First-principles data

We ran RPBE on Li diffusion along the Rh(111)/Al-terminated α-Al$_2$O$_3$(0001) coincidence interface (3:1 surface unit cells, twist angle 30°, in-plane strain in Al$_2$O$_3$ of -2.2% and -2.2%) (remark: the same calculation in r2SCAN missed its lab check; an idealized interface; the cell's two interfaces act on each other across the thin layer) and found that its activation energy for migration of the Li–vacancy pair on Rh sites along [$\bar{1}$01] is 1.50 eV, its activation energy for migration of the Li–vacancy pair on Rh sites along [1$\bar{2}$1] is 1.50 eV, its barrier to lithium migration by an interstitial or interstitialcy mechanism along [$\bar{1}$01] is 1.08 eV and its barrier to lithium migration by an interstitial or interstitialcy mechanism along [1$\bar{2}$1] is 1.08 eV.